Simulation summary

compound  space group  theory  computed band gap [eV]
Si<sub>2</sub>AlMo<sub>2</sub>N<sub>5</sub>  #160  HSE06  0.00